Crystal & Space group & Case & Method & Remark & Result & experiment \\
\hline
In4AlAs3Sb2 & Cm & - & HISS+SOC & - & theoretical smallest direct gap 0.583 eV & - \\
Lu$_{2}$NO & R$\bar{3}$m, #166 & - & hybrid DFT (HSE06) & - & density of states within about 0.2 eV of the Fermi level 0.197 states/eV per atom; mean Fermi velocity 9.343 10⁵ m/s & - \\
Nb$_{2}$S & P4/nmm, #129 & - & HSE06+D3(BJ) & - & volume 15.8 Å³ per atom & - \\
ZnSnO3 & Amm2 & - & hybrid DFT (HSE06) & - & theoretical band gap 2.21 eV & ZnSnO3 (phase not stated): band gap 3.5 eV (1e+20 carriers per cm³) \\
YZr$_{2}$Rh$_{3}$ & P4/mmm, #123 & - & PBEsol+DMFT & - & largest lasting moment of a d shell in the paramagnet 0.086 μB; largest instantaneous moment of a d shell 1.229 μB; mass enhancement of the quasiparticles 1.061 & - \\
NaMg$_{2}$GaO$_{4}$ & I$\bar{4}$2m, #121 & - & hybrid DFT (HSE06) & - & theoretical band gap 4.82 eV & - \\
Mg$_{2}$YSi$_{2}$ & I4/mmm, #139 & - & TPSS & doubtful: it includes the strain energy of another functional's geometry & formation energy -0.40 eV per atom & - \\
RbAgAlF6 & C2 & - & PET-MAD-S 1.6 (machine-learned potential) & - & formation energy -2.80 eV per atom & - \\
InGaSe2Te & Cm & -2.25% biaxial strain in the (001) plane & rVV10 & - & volume 28.3 Å³ per atom & - \\
InLaPt$_{4}$ & F$\bar{4}$3m, #216 & - & r2SCAN+SOC & - & formation energy -0.86 eV per atom & - \\
ordered AgIn$_{0.5}$Ga$_{0.5}$O$_{2}$ & P$\bar{3}$m1, #164 & - & DFT (LDA) & - & theoretical smallest direct gap 1.153 eV & - \\
Ru3Ni & P-6m2 & - & hybrid DFT (HSE06) & doubtful: it includes the strain energy of another functional's geometry & formation energy 0.15 eV per atom & - \\
Pt$_{2}$Co$_{3}$ & R$\bar{3}$m, #166 & constrained to the Pt$_{2}$Cu$_{3}$ lattice & DFT (r2SCAN) & without LO-TO splitting & highest zone-center phonon 259 cm⁻¹ & - \\
HfGe & Cmcm, #63 & - & MS2 & - & volume 17.7 Å³ per atom & - \\
Y3Au2 & Cmmm & on the lattice of Y3Cu2 & hybrid DFT (HSE06) & - & density of states within about 0.2 eV of the Fermi level 0.578 states/eV per atom & - \\
Y$_{2}$ZnIn & Fm$\bar{3}$m, #225 & +1% equibiaxial strain in (110) & CHGNet 0.3.0 (machine-learned potential) & - & volume 25.3 Å³ per atom & - \\
ScTi$_{2}$Al$_{4}$ & I4/mmm, #139 & - & DFT (PBEsol) & - & lowest optical phonon at the zone centre (negative if imaginary) 127.3 cm⁻¹; resistivity from phonons at 300 K (in the basal plane) 38.88 μΩ cm; resistivity from phonons at 300 K (along c) 22.65 μΩ cm; electron-phonon coupling constant λ 0.319; electrons' mean free path at 300 K 4.865 nm & - \\
Rb$_{2}$PbSb$_{2}$ & Ibam, #72 & - & DFT (PBEsol) & doubtful: the gap is so narrow that the bands may be inverted & hole mass (harmonic mean over directions) 0.783 m_e & - \\
HfZrCS & P63mc & - & PET-MAD-S 1.6 (machine-learned potential) & - & formation energy -1.57 eV per atom & - \\
Li$_{2}$BaTiO$_{4}$ & I$\bar{4}$2m, #121 & -0.75% uniaxial strain parallel to [001] & rigid-ion Morse (force field) & - & volume 13.3 Å³ per atom & - \\
Sn$_{7}$STe$_{6}$ & R$\bar{3}$m, #166 & - & DFT (PBEsol) & - & formation energy -0.31 eV per atom & - \\
Rb2H2S & I4/mmm & - & DFT (LDA) & - & formation energy -0.73 eV per atom & - \\
Mg$_{3}$Cu$_{2}$In & P4/mmm, #123 & +1.5% equibiaxial strain in (001) & DFT (r2SCAN) & - & density of states within about 0.2 eV of the Fermi level 0.289 states/eV per atom & - \\
Cu3Ti & Fm-3m & - & DFT (PBEsol) & - & formation energy -0.07 eV per atom & - \\